Computed values

- FeO₂ [I4̄2d, #122]: r2SCAN ΔHf -1.17 eV/atom